First-principles data

r2SCAN gives a Ga atom (bonded to 4 O; 1.85 Å from the defect) at an O vacancy (charge +2; the missing O was bonded to 1 In and 2 Ga; nearest metals Ga at 1.8 Å, In at 2.3 Å, Ga at 2.7 Å, Ga at 2.8 Å and In at 3.2 Å) in amorphous In-Ga oxide (In:Ga = 1:1) (remark: not checked against measurements; a learned potential made the glass; includes a lasting rearrangement of the glass; without the cell's charged background, about 0.2 eV higher per unit of positive charge; with the core hole its sign may differ) a Ga 1s BE shift (initial state only) vs. mean Ga BE of the defect-free film of -0.30 eV and an initial-state Ga 1s core-level binding energy shift relative to the same atom in the defect-free structure of -0.03 eV.
r2SCAN predicts that a Ga atom (bonded to 4 O; 3.50 Å from the defect) at interstitial H (charge -1; as a hydroxyl; nearest metals Zn at 2.6 Å, Zn at 2.7 Å, Zn at 2.8 Å, In at 2.9 Å and In at 3.3 Å) in InGaZnO₄ (amorphous, quench rate = 270 K/ps) (remark: not checked against measurements; a learned potential made the glass; metals trap two of the electrons, and in HSE06 such forms are almost never as stable as charge +1; includes a lasting rearrangement of the glass; without the cell's charged background, about 0.2 eV higher per unit of positive charge; with the core hole its sign may differ) has a Ga 1s BE shift (initial state only) vs. mean Ga BE of the defect-free film of 0.32 eV and an initial-state Ga 1s core-level binding energy shift relative to the same atom in the defect-free structure of -0.05 eV.
r2SCAN predicts that a Ga atom (neighbours O at 1.83, 1.86, 1.88 and 1.95 Å; nearest metal Ga at 3.00 Å; 1.92 Å from the defect) at an O vacancy (charge +2; the missing O was bonded to 4 Ga; nearest metals Ga at 1.9 Å, Ga at 2.1 Å, Ga at 2.4 Å, Ga at 2.6 Å and Ga at 3.1 Å) in amorphous-phase Ga₂O₃ (remark: not checked against measurements; a learned potential made the glass; without the cell's charged background, about 0.2 eV higher per unit of positive charge; with the core hole its sign may differ) has a Ga 1s BE shift (initial state only) vs. mean Ga BE of the defect-free film of 0.49 eV and an initial-state Ga 1s core-level binding energy shift relative to the same atom in the defect-free structure of 0.43 eV.
r2SCAN predicts that a Ga atom (neighbours O at 1.85, 1.88, 1.91 and 2.01 Å; H at 1.63 Å; nearest metal In at 2.98 Å; 1.63 Å from the defect) at interstitial H (charge -1; as H on metal; nearest metals Ga at 1.6 Å, In at 1.9 Å, Ga at 2.7 Å, Zn at 3.1 Å and Ga at 3.2 Å) in amorphous InGaZnO_x (In/Ga/Zn molar ratio 2/2/1) (remark: not checked against measurements; a learned potential made the glass; usually not the lowest form at this charge; without the cell's charged background, about 0.2 eV higher per unit of positive charge; with the core hole its sign may differ) has a Ga 1s BE shift (initial state only) vs. mean Ga BE of the defect-free film of -0.26 eV and an initial-state Ga 1s core-level binding energy shift relative to the same atom in the defect-free structure of -0.12 eV.
r2SCAN gives a Ga atom (bonded to 4 O; 2.72 Å from the defect) at interstitial H (charge -1; as a hydroxyl; nearest metals Ga at 2.5 Å, Ga at 2.5 Å, Ga at 2.7 Å, Ga at 3.0 Å and Ga at 3.1 Å) in indium gallium oxide (amorphous, 1 In per 5 Ga) (remark: not checked against measurements; a learned potential made the glass; metals trap two of the electrons, and in HSE06 such forms are almost never as stable as charge +1; includes a lasting rearrangement of the glass; without the cell's charged background, about 0.2 eV higher per unit of positive charge; with the core hole its sign may differ) a Ga 1s BE shift (initial state only) vs. mean Ga BE of the defect-free film of 0.17 eV and an initial-state Ga 1s core-level binding energy shift relative to the same atom in the defect-free structure of -0.08 eV.
r2SCAN gives a Ga atom (bonded to 5 O; to 6 O without the defect; 2.13 Å from the defect) at an O vacancy (charge +2; the missing O was bonded to 1 In and 2 Ga; nearest metals Ga at 2.1 Å, In at 2.4 Å, Ga at 2.6 Å, In at 3.3 Å and In at 3.3 Å) in indium gallium oxide (amorphous, 2 In per 1 Ga) (remark: not checked against measurements; a learned potential made the glass; without the cell's charged background, about 0.2 eV higher per unit of positive charge; with the core hole its sign may differ) a Ga 1s BE shift (initial state only) vs. mean Ga BE of the defect-free film of 0.32 eV and an initial-state Ga 1s core-level binding energy shift relative to the same atom in the defect-free structure of 0.44 eV.
r2SCAN predicts that a Ga atom (bonded to 4 O; 3.31 Å from the defect) at interstitial H (charge -1; as H on metal; nearest metals Ga at 1.6 Å, In at 2.2 Å, Ga at 3.0 Å, Zn at 3.0 Å and Ga at 3.3 Å) in amorphous InGaZnO_x (In/Ga/Zn molar ratio 2/3/1) (remark: not checked against measurements; a learned potential made the glass; usually not the lowest form at this charge; includes a lasting rearrangement of the glass; without the cell's charged background, about 0.2 eV higher per unit of positive charge; with the core hole its sign may differ) has a Ga 1s BE shift (initial state only) vs. mean Ga BE of the defect-free film of -0.10 eV and an initial-state Ga 1s core-level binding energy shift relative to the same atom in the defect-free structure of 0.02 eV.
r2SCAN predicts that a Ga atom (neighbours O at 1.83, 1.86 and 1.88 Å; H at 1.57 Å; nearest metal In at 3.05 Å; 1.57 Å from the defect) at an O vacancy holding one H (charge -1; as H on metal; the missing O was bonded to 1 In, 1 Ga and 1 Zn; nearest metals In at 1.7 Å, In at 2.0 Å, In at 2.3 Å, Zn at 2.3 Å and Zn at 3.7 Å) in amorphous InGaZnO_x (In/Ga/Zn molar ratio 5/1/6) (remark: not checked against measurements; a learned potential made the glass; the structure isn't a minimum in HSE06; metals trap two of the electrons, and in HSE06 such forms are almost never as stable as charge +1; without the cell's charged background, about 0.2 eV higher per unit of positive charge; with the core hole its sign may differ) has a Ga 1s BE shift (initial state only) vs. mean Ga BE of the defect-free film of 0.16 eV and an initial-state Ga 1s core-level binding energy shift relative to the same atom in the defect-free structure of 0.28 eV.
r2SCAN gives a Ga atom (bonded to 4 O; 2.65 Å from the defect) at an O vacancy (charge 0; the missing O was bonded to 1 In, 1 Ga and 2 Zn; nearest metals In at 1.5 Å, Zn at 2.2 Å, Zn at 2.3 Å, Ga at 2.7 Å and Zn at 3.5 Å) in amorphous InGaZnO_x (In/Ga/Zn molar ratio 1/1/2) (remark: not checked against measurements; a learned potential made the glass; with the core hole its sign may differ) a Ga 1s BE shift (initial state only) vs. mean Ga BE of the defect-free film of 0.18 eV and an initial-state Ga 1s core-level binding energy shift relative to the same atom in the defect-free structure of -0.20 eV.
r2SCAN predicts that a Ga atom (with a share of the trapped electrons; neighbours O at 1.89, 1.90 and 1.96 Å; nearest metal In at 2.87 Å; 1.43 Å from the defect) at an O vacancy (charge 0; the missing O was bonded to 1 In, 1 Ga and 1 Zn; nearest metals Ga at 1.4 Å, In at 1.8 Å, Zn at 2.0 Å, In at 3.6 Å and In at 3.8 Å) in amorphous In-Ga-Zn oxide (In:Ga:Zn = 2:1:1) (remark: not checked against measurements; a learned potential made the glass; with the core hole its sign may differ) has a Ga 1s BE shift (initial state only) vs. mean Ga BE of the defect-free film of 0.07 eV and an initial-state Ga 1s core-level binding energy shift relative to the same atom in the defect-free structure of 0.37 eV.
r2SCAN predicts that a Ga atom (bonded to 4 O; 2.66 Å from the defect) at interstitial H (charge -1; as a hydroxyl; nearest metals Zn at 2.7 Å, Ga at 2.7 Å, Zn at 2.7 Å, In at 2.8 Å and In at 3.0 Å) in amorphous In-Ga-Zn oxide (In:Ga:Zn = 4:2:3) (remark: not checked against measurements; a learned potential made the glass; metals trap two of the electrons, and in HSE06 such forms are almost never as stable as charge +1; includes a lasting rearrangement of the glass; without the cell's charged background, about 0.2 eV higher per unit of positive charge; with the core hole its sign may differ) has a Ga 1s BE shift (initial state only) vs. mean Ga BE of the defect-free film of 0.25 eV and an initial-state Ga 1s core-level binding energy shift relative to the same atom in the defect-free structure of 0.15 eV.
r2SCAN gives a Ga atom (bonded to 4 O; 3.01 Å from the defect) at interstitial H (charge -1; as a hydroxyl; nearest metals Zn at 2.2 Å, Ga at 2.5 Å, Ga at 2.7 Å, In at 2.8 Å and Ga at 3.0 Å) in amorphous InGaZnO_x (In/Ga/Zn molar ratio 1/3/2) (remark: not checked against measurements; a learned potential made the glass; it may ionize in a larger cell; metals trap two of the electrons, and in HSE06 such forms are almost never as stable as charge +1; includes a lasting rearrangement of the glass; without the cell's charged background, about 0.2 eV higher per unit of positive charge; with the core hole its sign may differ) a Ga 1s BE shift (initial state only) vs. mean Ga BE of the defect-free film of -0.24 eV and an initial-state Ga 1s core-level binding energy shift relative to the same atom in the defect-free structure of -0.38 eV.
r2SCAN predicts that a Ga atom (bonded to 5 O; 3.45 Å from the defect) at interstitial H (charge -1; as a hydroxyl; nearest metals Ga at 2.4 Å, Ga at 2.5 Å, Ga at 2.9 Å, In at 3.1 Å and Ga at 3.3 Å) in amorphous InGaZnO_x (In/Ga/Zn molar ratio 1/4/1) (remark: not checked against measurements; a learned potential made the glass; metals trap two of the electrons, and in HSE06 such forms are almost never as stable as charge +1; without the cell's charged background, about 0.2 eV higher per unit of positive charge; with the core hole its sign may differ) has a Ga 1s BE shift (initial state only) vs. mean Ga BE of the defect-free film of -0.45 eV and an initial-state Ga 1s core-level binding energy shift relative to the same atom in the defect-free structure of -0.03 eV.
r2SCAN predicts that a Ga atom (bonded to 5 O; 3.90 Å from the defect) at an O vacancy (charge +2; the missing O was bonded to 3 Ga; nearest metals Ga at 2.0 Å, Ga at 2.1 Å, Ga at 2.2 Å, Zn at 2.7 Å and Zn at 3.1 Å) in amorphous InGaZnO_x (In/Ga/Zn molar ratio 1/2/1) (remark: not checked against measurements; a learned potential made the glass; without the cell's charged background, about 0.2 eV higher per unit of positive charge; with the core hole its sign may differ) has a Ga 1s BE shift (initial state only) vs. mean Ga BE of the defect-free film of -0.29 eV and an initial-state Ga 1s core-level binding energy shift relative to the same atom in the defect-free structure of -0.19 eV.
r2SCAN predicts that a Ga atom (bonded to 4 O; 3.89 Å from the defect) at interstitial H (charge -1; as H on metal; nearest metals Zn at 1.6 Å, Zn at 1.7 Å, Ga at 2.3 Å, Zn at 2.9 Å and Zn at 3.0 Å) in amorphous InGaZnO_x (In/Ga/Zn molar ratio 1/3/6) (remark: not checked against measurements; a learned potential made the glass; usually not the lowest form at this charge; without the cell's charged background, about 0.2 eV higher per unit of positive charge; with the core hole its sign may differ) has a Ga 1s BE shift (initial state only) vs. mean Ga BE of the defect-free film of -0.12 eV and an initial-state Ga 1s core-level binding energy shift relative to the same atom in the defect-free structure of 0.10 eV.
r2SCAN predicts that a Ga atom (bonded to 4 O; 2.49 Å from the defect) at an O vacancy (charge 0; the missing O was bonded to 3 Ga; nearest metals Ga at 1.5 Å, Ga at 1.9 Å, Ga at 2.5 Å, Ga at 3.1 Å and Ga at 3.5 Å) in gallium zinc oxide (amorphous, 5 Ga per 1 Zn) (remark: not checked against measurements; a learned potential made the glass; with the core hole its sign may differ) has a Ga 1s BE shift (initial state only) vs. mean Ga BE of the defect-free film of 0.15 eV and an initial-state Ga 1s core-level binding energy shift relative to the same atom in the defect-free structure of 0.02 eV.
r2SCAN predicts that a Ga atom (with a share of the trapped electrons; neighbours O at 1.86, 1.93 and 1.96 Å; nearest metal In at 2.70 Å; 1.8 Å from the defect) at an O vacancy (charge 0; the missing O was bonded to 3 In and 1 Ga; nearest metals Ga at 1.8 Å, In at 2.0 Å, In at 2.4 Å, In at 2.5 Å and Ga at 3.5 Å) in amorphous InGaZnO_x (In/Ga/Zn molar ratio 2/1/2) (remark: not checked against measurements; a learned potential made the glass; with the core hole its sign may differ) has a Ga 1s BE shift (initial state only) vs. mean Ga BE of the defect-free film of 0.48 eV and an initial-state Ga 1s core-level binding energy shift relative to the same atom in the defect-free structure of 0.36 eV.
r2SCAN predicts that a Ga atom (bonded to 4 O; 3.38 Å from the defect) at an O vacancy holding two H (charge 0; as two H on metals; the missing O was bonded to 3 Ga; nearest metals Ga at 1.6 Å, Ga at 2.2 Å, Ga at 3.1 Å, Zn at 3.2 Å and Ga at 3.3 Å) in gallium zinc oxide (amorphous, 2 Ga per 1 Zn) (remark: not checked against measurements; a learned potential made the glass; with the core hole its sign may differ) has a Ga 1s BE shift (initial state only) vs. mean Ga BE of the defect-free film of -0.26 eV and an initial-state Ga 1s core-level binding energy shift relative to the same atom in the defect-free structure of -0.06 eV.
r2SCAN gives a Ga atom (with a share of the trapped electrons; neighbours O at 1.89, 1.93 and 1.96 Å; nearest metal In at 2.83 Å; 1.55 Å from the defect) at an O vacancy (charge 0; the missing O was bonded to 1 In, 2 Ga and 1 Zn; nearest metals Ga at 1.5 Å, In at 1.9 Å, Zn at 2.0 Å, Ga at 2.4 Å and In at 3.2 Å) in amorphous InGaZnO_x (In/Ga/Zn molar ratio 2/1/3) (remark: not checked against measurements; a learned potential made the glass; with the core hole its sign may differ) a Ga 1s BE shift (initial state only) vs. mean Ga BE of the defect-free film of 0.14 eV and an initial-state Ga 1s core-level binding energy shift relative to the same atom in the defect-free structure of -0.01 eV.
r2SCAN gives a Ga atom (bonded to 4 O; 3.00 Å from the defect) at an O vacancy holding two H (charge +2; as one H on metal and a hydroxyl; the missing O was bonded to 2 Ga and 2 Zn; nearest metals Ga at 1.8 Å, Zn at 2.6 Å, Zn at 2.9 Å, Ga at 3.0 Å and Zn at 3.1 Å) in amorphous Ga-Zn oxide (Ga:Zn = 1:1) (remark: not checked against measurements; a learned potential made the glass; without the cell's charged background, about 0.2 eV higher per unit of positive charge; with the core hole its sign may differ) a Ga 1s BE shift (initial state only) vs. mean Ga BE of the defect-free film of 0.24 eV and an initial-state Ga 1s core-level binding energy shift relative to the same atom in the defect-free structure of 0.22 eV.
r2SCAN gives a Ga atom (bonded to 4 O; 2.98 Å from the defect) at interstitial H (charge +1; as a hydroxyl; nearest metals Zn at 2.4 Å, In at 2.7 Å, Ga at 2.8 Å, In at 2.8 Å and Zn at 3.0 Å) in amorphous InGaZnO_x (In/Ga/Zn molar ratio 5/1/3) (remark: not checked against measurements; a learned potential made the glass; without the cell's charged background, about 0.2 eV higher per unit of positive charge; with the core hole its sign may differ) a Ga 1s BE shift (initial state only) vs. mean Ga BE of the defect-free film of -0.04 eV and an initial-state Ga 1s core-level binding energy shift relative to the same atom in the defect-free structure of 0.00 eV.
r2SCAN gives a Ga atom (bonded to 5 O; 3.55 Å from the defect) at interstitial H (charge +1; as a hydroxyl; nearest metals In at 2.4 Å, In at 2.5 Å, In at 2.6 Å, Ga at 3.1 Å and In at 3.1 Å) in amorphous InGaZnO_x (In/Ga/Zn molar ratio 3/1/1) (remark: not checked against measurements; a learned potential made the glass; without the cell's charged background, about 0.2 eV higher per unit of positive charge; with the core hole its sign may differ) a Ga 1s BE shift (initial state only) vs. mean Ga BE of the defect-free film of 0.11 eV and an initial-state Ga 1s core-level binding energy shift relative to the same atom in the defect-free structure of 0.09 eV.